Calculated properties

Zn₂Cu₂Mg₃P₄ (space group P3̄m1), S incorporated on the P sublattice (SP) (3-fold site), 1 out of 12 / PBEsol / density of states within about 0.4 eV of the Fermi energy 0.151 states/eV per atom